Crystal; Space group; System; Method; Result
La2SiTe; R-3m; -; r2SCAN+rVV10; "density ρ 5.55 g/cc; energy relative to the most stable decomposition products 28 meV atom⁻¹; cohesive energy 5.30 eV per atom; density of states at the Fermi energy 0.10 per eV per atom"
CdY3C; Pm-3m; -; r2SCAN+rVV10; atomic volume 23.8 Å³ per atom
NbOCl2; Fddd; gap: HSE06, wavelength: 420, thickness: 500; r2SCAN+rVV10 with independent particles and HSE06's gap, at long wavelengths; "static refractive index in the independent-particle approximation 2.20; IPA birefringence Δn(0) in the static limit 0.409"
AlRe3Sc2; P63/mmc; -; DFT-r2SCAN; atomic volume 17.0 Å³ per atom